Calculated properties

r2SCAN+D3(BJ) predicts that ZnSbI (P21/m, no. 11) has a median ħω of optical transitions of 4.256 eV.
HSE06+D3(BJ) predicts that CuAg3N4C4O4 (P-1, no. 2) has a median ħω of optical transitions of 6.549 eV.
r²SCAN gives ordered SrYCuSe0.5S0.5Te2 (Amm2, no. 38) a median ħω of optical transitions of 4.591 eV and a mixing enthalpy with respect to Cmcm SrYCuSeTe2 and Cmcm SrYCuSTe2 of 0.553 meV atom⁻¹.
LAK predicts that zincblende BP (F-43m, no. 216) has a median ħω of optical transitions of 6.690 eV.
mTASK predicts that Na2AgAsS4 (Pmn21, no. 31) has a median ħω of optical transitions of 7.850 eV.
PBEsol predicts that Zn substituting for Mg in MgPtO3 (R3c, no. 161) (1 out of 8) has a median ħω of optical transitions of 3.543 eV.
B1WC predicts that MgAg2SiS4 (Fmm2, no. 42) has a median ħω of optical transitions of 7.378 eV.
EV93 gives Bi2OS2 (P4/nmm, no. 129) a median ħω of optical transitions of 3.399 eV.
PBEsol predicts that ordered ScTa0.25Nb0.75O4 (C2, no. 5) has a median ħω of optical transitions of 6.683 eV and a mixing enthalpy with respect to Pnc2 ScTaO4 and Pnc2 ScNbO4 of 0.424 meV atom⁻¹.
HSE06 predicts that Al2InGa3PAs5 (R3, no. 146) has a median ħω of optical transitions of 4.940 eV and a mixing enthalpy with respect to R3 In3Ga3PAs5 and R3 Al3Ga3PAs5 of -0.563 meV atom⁻¹.
r2SCAN+rVV10 predicts that Ru2OsP12 (P1, no. 1) has a median ħω of optical transitions of 4.414 eV.
rSCAN predicts that SiN2 (Pa-3) has a median ħω of optical transitions of 11.29 eV.
r²SCAN predicts that ordered BaSi0.5Ge0.5N2 (I-4, no. 82) has a median ħω of optical transitions of 7.165 eV and a mixing enthalpy with respect to I-42d BaSiN2 and I-42d BaGeN2 of 11.62 meV atom⁻¹.
B3LYP predicts that Si4As3NO2 (P1) has a median ħω of optical transitions of 6.217 eV.
mBJ predicts that AgLiCdSiS4 (I-4) has a median ħω of optical transitions of 7.633 eV.
PBEsol predicts that Sc2InF7 (Cmmm, no. 65) has a median ħω of optical transitions of 8.141 eV.
r²SCAN predicts that InGaO3 (P61, no. 169) has a median ħω of optical transitions of 9.078 eV.
HSE06 predicts that ordered Cd0.2Mg0.8O (I-4, no. 82) has a median ħω of optical transitions of 10.20 eV.
PBEsol gives ordered CuAl0.5Ga0.5Br4 (C2, no. 5) a median ħω of optical transitions of 7.397 eV and a mixing enthalpy with respect to I-4 CuGaBr4 and I-4 CuAlBr4 of -0.067 meV atom⁻¹.
WC predicts that TlKS (Pnma, no. 62) has a median ħω of optical transitions of 4.020 eV.
PBEsol gives CsAsF4 (C2, no. 5) a median ħω of optical transitions of 11.31 eV.
PBEsol gives delafossite AgAlO2 (R-3m, no. 166) a median ħω of optical transitions of 4.765 eV.
r²SCAN predicts that YLuO3 (Pnma, no. 62) has a median ħω of optical transitions of 9.259 eV.
PBEsol predicts that Cd2Hg2MgZn5Se10 (Pm) has a median ħω of optical transitions of 4.548 eV and a mixing enthalpy with respect to R3m CdHgZn3Se5 and R3m CdHgMg3Se5 of 3.576 meV atom⁻¹.
r²SCAN gives β-MoSi2 a median ħω of optical transitions of 3.298 eV.
M06-SX gives ordered Mg0.4Hg0.6S0.2Se0.8 (Cm, no. 8) a median ħω of optical transitions of 5.292 eV.
r²SCAN gives Ca6Sn2NF (Fm-3m, no. 225) a median ħω of optical transitions of 2.427 eV.
MS-B86bl predicts that Li2Cu6ZrTiTe8 (F-43m) has a median ħω of optical transitions of 3.683 eV.
DSH predicts that Ca2MgTe3 (Immm, no. 71) has a median ħω of optical transitions of 5.561 eV.
LAK gives SnSTe (P21/c) a median ħω of optical transitions of 4.748 eV.
HSE06 gives ordered Hg0.2Zn0.8S0.2Te0.5Se0.3 (C2, no. 5) a median ħω of optical transitions of 5.489 eV.
PBEsol predicts that neutral He in an interstitial position in RbC3O3 (C2/m, no. 12) (periodic cell with 28 atoms) has a median ħω of optical transitions of 1.618 eV.